DFT results

r²SCAN run on Cd2SeTe (space group Cm), Al_{Cd} (site 3 of 4), on 1 of 16 sublattice sites finished: calculated widest gap near the Fermi level = 0.850 eV, calculated gap between filled and empty levels = 0.000 eV
GGA-PBEsol run on Sn2Ge3 (space group I41), neutral Sn vacancy, 30-atom cell finished: density of states within about 0.4 eV of the Fermi level = 0.271 states/eV per atom
BEEF-vdW run on Zn2In3AlO8 (space group R-3m), neutral Al_{Zn}, 28-atom supercell, elemental reference states (remark: doubtful: it includes the strain energy of another functional's geometry) finished: defect formation energy = -1.80 eV
PET-OMat-S (machine-learned potential) run on Zr3TiSeTe7 (space group P3m1), neutral V_{Zr} (site 3 of 3), 36-atom supercell, elemental reference states (remark: doubtful: it includes the strain energy of another functional's geometry) finished: defect formation energy = 4.48 eV